At the transition-state theory on r2SCAN+rVV10 (no better than guessing on published processes) level, the initial uptake of TaCl5 after the inhibitor aniline (100 Pa; a full layer wherever it stays) on clean Cu(111) vs. amorphous SiO2 with 4.1 OH/nm² (precursor at 10 Pa) (remark: this method missed its lab check on sticking probabilities; first steps on ideal surfaces, not a film's selectivity; one patch of a glass that a learned potential made; the slab has a lower form; this approach missed its lab check on selectivity) shows a decadic logarithm of the uptake rate ratio r(Cu(111))/r(SiO2) at 250 °C of -26.3.